Simulation summary

Q: What does HSE06 on r2SCAN geometries give for a Ga atom (bonded to 4 O; 2.40 Å from the defect) at interstitial H (charge +1; as a hydroxyl; nearest metals Zn at 2.3 Å, Ga at 2.4 Å, In at 2.5 Å, In at 2.8 Å and Zn at 3.0 Å) in amorphous InGaZnO4 (cooled at 3 K/ps) (remark: such values missed their lab check; a learned potential made the glass; includes a lasting rearrangement of the glass)?
A: The quadrupole coupling C_Q of ⁷¹Ga is -21.6 MHz.